{"formula": "AlGa7As8", "sg": "F-43m, No. 216", "case": "bromine on the arsenic site, ordered alloy, 16e site, CN = 4 (Ga), mean bond 2.46 Å", "xc": "DD-RSH-CAM", "nearest-neighbor Br-Ga distance (charge state +1) [Å]": 2.72, "distance of the Br atom from the lattice site, charge +1 [Å]": 0.05}
{"formula": "cubic indium phosphide", "sg": "F4̄3m", "case": "magnesium–oxygen defect pair (MgIn–OP), charge 0, C3v symmetry, local vibrational mode: the 2nd highest of 4, 2-fold degenerate, in a phonon gap", "xc": "r2SCAN", "kinetic energy distribution (KED) fraction for the O atom in the defect": 0.51, "modal KE fraction (nearby P, maximum of 3 values)": 0.04, "mode kinetic energy fraction on the 2nd-largest contributor of 3 nearby P atoms": 0.04, "largest single-atom fractional contribution to the mode kinetic energy among the 3 P neighbors 2.60 Å away from the Mg of the defect": 0.03, "modal KE fraction (nearby P, 3rd highest value of 3)": 0.03, "squared amplitude of the normalized mass-weighted eigenvector on a P atom 2.60 Å from the defect Mg, 2nd largest of 3 such values": 0.03}
{"formula": "a-SiO_x with x = 1.75 (simulation cell: Si₄₀O₇₀)", "case": "reaction Si-O + HCl → Si-Cl + H-O of one molecule with one Si-O bond, at one 1.65 Å bond picked for a low transition state, with the attacked Si bonded to 3 O and 1 Si, and the leaving O to 2 Si at an angle of 146° to the bond", "xc": "r2SCAN on r2SCAN+rVV10 geometries", "remark": "the same calculation in r2SCAN+rVV10 missed its lab check on reaction energies; the glass is a bond-switching model", "E(product) − E(empty glass) − E(free molecule) [eV]": 0.19}
{"formula": "splitting of the silicon–hydrogen bond of SiH(GeH₃)F–H (a cluster mimicking SiGe) by the OH⁻ anion in water", "case": "3 further explicit waters, etchant at 1 mol/L, associative path", "xc": "PBE0-D3(BJ)/SMD//B3LYP-D4", "remark": "this method missed its lab check; no saddle was found, so a constrained structure stands in for it", "Gibbs free energy of TS2 (Si–H bond cleavage) relative to the separated reactants at 25 °C [kJ/mol]": 18.9}
{"formula": "a-InGaO (In:Ga = 1:1)", "case": "O atom (bonded to 1 In and 2 Ga; 2.51 Å from the defect) at interstitial H (charge +1; as a hydroxyl; nearest metals In at 2.5 Å, Ga at 2.5 Å, Ga at 2.7 Å, Ga at 3.1 Å and Ga at 3.1 Å)", "xc": "r2SCAN", "remark": "such values missed their lab check; a learned potential made the glass; includes a lasting rearrangement of the glass", "NQCC C_Q for ¹⁷O [MHz]": 4.00, "quadrupolar asymmetry": 0.59}
{"formula": "amorphous In-Ga-Zn-O (In:Ga:Zn = 1:3:2)", "case": "O atom (bonded to 1 In, 1 Ga and 1 Zn; 2.62 Å from the defect) at interstitial H (charge -1; as H on metal; nearest metals Ga at 1.8 Å, Zn at 1.8 Å, Zn at 2.8 Å, In at 2.9 Å and Ga at 3.1 Å)", "xc": "r2SCAN", "remark": "not checked against measurements; a learned potential made the glass; usually not the lowest form at this charge; without the cell's charged background, about 0.2 eV higher per unit of positive charge; with the core hole its sign may differ", "initial-state chemical shift of the O 1s binding energy from its mean in the defect-free film [eV]": -0.38, "initial-state O 1s core-level binding energy shift relative to the same atom in the defect-free structure [eV]": -0.33}
{"formula": "a-Si₃N₄ with F and NH in a rearranged structure, after HF adsorption at 1.7 per nm²", "case": "removal of one surface atom as SiF4(g), 1.16 nm² cell", "xc": "rev-vdW-DF2//r2SCAN+rVV10", "remark": "not checked against measurements; a rebuilt layer, which a real surface needn't reach; an upper bound; one patch of a glass that a learned potential made", "lowest-energy removal cost among the sites examined, any ligands taken off the surface [eV]": 5.81}
{"formula": "amorphous InGaZnO₄ slab bearing 6.9 OH per square nanometer of surface", "case": "band of the O-H stretch of OH bonded to Ga and In (one mode per cell) at the reacting site before the step O-H* + O-AlMe2* → (O)2AlMe* + CH4 (earlier: AlMe3 monomer binds at O-H and loses Me as CH4), 1.2 nm² cell", "xc": "PBEsol", "remark": "not checked against measurements; one small patch, and a learned potential made the glass; rough, from few k-points", "infrared intensity per cell, sum of the two in-plane polarizations [km/mol]": 23}